| formula | symmetry | system | functional | remark | result |
|---|---|---|---|---|---|
| Co8IrRh | P3m1 | - | PBEsol | - | density 11.27 g/cm³; mean distance to the nearest neighbour 2.444 Å; lattice constant a 2.551 Å; lattice constant c 20.05 Å; mean distance from the Rh site to its 12 nearest neighbours 2.563 Å |
| cobalt tantalate | P42/mnm | - | PBEsol | - | net magnetic moment 0.33 μB/atom |
| carbon disulphide | Pnma | - | LDA | - | computed smallest direct gap 2.478 eV |
| Pt2Ni2CuRu3 | I4mm | - | r2SCAN | - | density of states within about 0.2 eV of the Fermi level 1.416 states/eV per atom |
| Ag2LuO4 | I41/a | - | r2SCAN | - | density 8.818 g/cm³; mean distance to the nearest neighbour 2.103 Å; lattice constant a 5.859 Å; lattice constant c 9.979 Å; mean distance from the Ag site to its 4 nearest neighbours 2.075 Å |
| N2Sc4Te3 | Pnma | [100] axis strained uniaxially by +3% | r²SCANh | - | computed smallest direct gap 1.802 eV |
| ZrNbSi2As2 | P4mm | - | PBEsol | - | formation energy -0.77 eV/atom |
| Cu6Pd2BiSb | P-6m2 | - | LDA | doubtful | density of states within about 0.2 eV of the Fermi level 0.347 states/eV per atom |
| Li2O8IBr | I-4m2 | - | HSE06 | - | volume 13.8 Å³/atom |
| rhenium triboride | R-3m | +1.5% equibiaxial strain in (0001) | r2SCAN | - | computed band gap 0.00 eV |
| Al4InP4Sb | Imm2 | - | SevenNet-l3i5 (machine-learned potential) | - | bulk modulus 66 GPa |
| Al2Ga2SeTe5 | P1 | - | mBJ | doubtful | hole mass (harmonic mean over directions) 0.501 m_e |